Computed values

Calculations on an inhibitor layer of phenylphosphonic acid (bound by PhPO3H2 → PC6H6O3* + ½ H2) on bare TiN(100) (1.78 nm² cell) with rev-vdW-DF2//r²SCAN+rVV10 (remark: r2SCAN+rVV10 missed its lab check on layers' densities and losses; its electronic state is in doubt) yield a full-layer coverage, until sites run out or further molecules gain over 2.0 eV less than the first of 4.5 molecules per nm².

Calculations on the reaction O-H* + Ru(EtCp)2 → O-Ru(EtCp)* + EtCpH (Ru(EtCp)2 = bis(ethylcyclopentadienyl)ruthenium) at a full inhibitor layer of (dimethylamino)trimethylsilane (bound by SiMe3(NMe2) + H* → SiC3H9* + C2H7N; 3.1 per nm²) on hydroxylated (-111) surface of monoclinic HfO2 with terminal and bridging OH coverages of 2.3 and 2.3 nm⁻², respectively (1.31 nm² supercell) with rev-vdW-DF2//r²SCAN+rVV10 (remark: not checked against measurements; crowded by its periodic images; from a constrained structure, not a true saddle) yield an activation barrier relative to the adsorbed state of 6.34 eV.

With transition-state theory on rev-vdW-DF2//r²SCAN+rVV10, we obtain for tricarbonyl(trimethylenemethane)ruthenium adsorbed on a full inhibitor layer of (dimethylamino)dimethyl(octyl)silane (bound by SiMe2(nOct)(NMe2) + H* → SiC10H23* + C2H7N; 2.8 per nm²), less one molecule per cell, on amorphous SiO2 with 4.1 OH per 100 Å² of surface (A = 1.45 nm², P = 10 Pa) (remark: not checked against measurements; one patch of a glass that a learned potential made; the reference layer relaxed to a lower form; the slab has a lower form; with estimated vibrations) a log10 of the equilibrium fractional coverage of the molecular (non-dissociated) precursor state at 250 °C, ignoring its reactions of -8.5.

With transition-state theory on r²SCAN+rVV10, we obtain for the reaction [C4H8O3P]H* + RuO4 → [C4H8O3P]ORuO2(OH)* at a full inhibitor layer of butylphosphonic acid (bound by BuPO3H2 → PC4H10O3* + ½ H2; 5.7 per nm²) on Ru(0001) (clean surface) (A = 1.57 nm², P = 10 Pa) (remark: not checked against measurements; each molecule is taken to wait as the bound ion; the adsorbed precursor is ionized, so this holds only at about one per cell; the reference layer relaxed to a lower form; with estimated vibrations) a log10(net TOF / s⁻¹) at 350 °C, without competing reactions of -2.3.

Calculations on the reaction Ru(tmm)(CO)3 → C7H5O3Ru* + H* (by C-H scission; Ru(tmm)(CO)3 = tricarbonyl(trimethylenemethane)ruthenium) at a full inhibitor layer of butanethiol (bound by BuSH → C4H9S* + ½ H2; 6.1 per nm²) on W(110) (clean surface) (A = 1.48 nm², P = 10 Pa) with transition-state theory on optB88-vdW//r²SCAN+rVV10 (remark: not checked against measurements; a structure isn't fully relaxed; from a constrained structure, not a true saddle; with estimated vibrations) yield an E_a(from adsorbed state, 250 °C) in the Arrhenius rate law of 4.66 eV, a common logarithm of the forward reaction rate coefficient (per second, from the adsorbed state) at 250 °C of -34.6 and a decadic logarithm of the reaction probability per incident molecule at 250 °C of -49.2.

Calculations on the reaction [C5H14NSi]* + HfCl4 → Cl* + [C5H14NSi]HfCl3* at a full inhibitor layer of (dimethylamino)trimethylsilane (bound by SiMe3(NMe2) → SiC5H14N* + ½ H2; 1.9 per nm²) on Cu(110) (clean surface) (A = 1.08 nm², P = 10 Pa) with transition-state theory on optB88-vdW//r²SCAN+rVV10 (remark: not checked against measurements; from a constrained structure, not a true saddle; the product can fall back, so it assumes a further step that takes 1 s; the top may be a constrained point on the way into the layer; with estimated vibrations) yield a log10(net TOF / s⁻¹) at 150 °C, without competing reactions of -0.4, a log10(net TOF / s⁻¹) at 250 °C, without competing reactions of -2.7 and a log10(net TOF / s⁻¹) at 350 °C, without competing reactions of -4.2.